Within r2SCAN, NaCl-type lutetium monotelluride is found to have a bulk modulus K of 72 GPa.

Ag2NiSnO4 (space group P2/m) was studied in r²SCAN+U, where its bulk modulus K equals 136 GPa.

Within r²SCAN+rVV10, ThAsTe2 (space group Cmcm, #63) is found to have a bulk modulus K of 54 GPa.

Within r2SCAN, Pd3TeO6 (space group R-3, #148) is found to have a bulk modulus K of 175 GPa.

Within r2SCAN, ScGaN2 (space group Pmc2_1, #26) is found to have a bulk modulus K of 161 GPa.

Within r2SCAN, Te2S (space group C2, #5) is found to have a bulk modulus K of 15 GPa.

n = 2 Ruddlesden–Popper Sr3Ti2O7 was studied in r2SCAN, where its bulk modulus K equals 154 GPa.

Within r²SCAN+rVV10, Y4Sb3Te5 (space group Pmm2) is found to have a bulk modulus K of 67 GPa.